[r²SCAN+rVV10] CsCl-type HoMg (100)/tetragonal AgYTe2 (100) (remark: this method failed a lab check: work of separation): work of separation (WoS) = 1.90 J m-2
[r²SCAN+rVV10] orthorhombic MoGe2 (001)/hexagonal Ru (0001), lattice match 2: work of separation (WoS) = 4.13 J m-2, shortest nearest-neighbour distance across the interface = 2.44 angstrom, interfacial contact potential = -0.845 eV
[r²SCAN+rVV10] face-centered cubic Al (111)/cubic Nb3Ge (111): work of separation (WoS) = 3.29 J m-2, shortest nearest-neighbour distance across the interface = 2.74 angstrom, interfacial contact potential = 0.375 eV
[r²SCAN+rVV10] cubic InSb (110)/orthorhombic PrScO3 (100): work of separation (WoS) = 0.518 J m-2, shortest nearest-neighbour distance across the interface = 2.08 angstrom, potential step due to the interface dipole = 0.875 eV